crystal & case & theory & length of the new Sn-O bond in the product [Å] \\
\hline
Si(100)-(2×1) with OH-Si-Si-H dimers, all oriented the same way along the row & reaction O-H* + Sn(NMe2)4 → O-Sn(NMe2)3* + HNMe2 (first ligand exchange), slab model with a 1.18 nm² lateral cell & r²SCAN+rVV10 & 1.96 \\